TiN(100) (bare) versus OH-terminated a-SiO2 at 4.1 per nm², initial uptake of bis(tert-butylimido)bis(dimethylamido)molybdenum after the inhibitor 3-hexyne (100 Pa; a full layer wherever it stays), precursor supplied at 10 Pa
functional: transition-state theory on r2SCAN+rVV10 (no better than guessing on published processes)
remark: this method missed its lab check on sticking probabilities; first steps on ideal surfaces, not a film's selectivity; one patch of a glass that a learned potential made; the limits are for a further step that takes 1 s or no time; the slab has a lower form; this approach missed its lab check on selectivity; uptake on SiO2 may be too high; uptake on TiN(100) is rough
lower bound on log10 of the TiN(100):SiO2 uptake-rate ratio at 250 °C: -26.3
lower bound on log10 of the TiN(100):SiO2 uptake-rate ratio at 350 °C: -25.7
log10 of the TiN(100)/SiO2 uptake rate ratio, upper limit, at 250 °C: -25.3
log10 of the TiN(100)/SiO2 uptake rate ratio, upper limit, at 350 °C: -23.0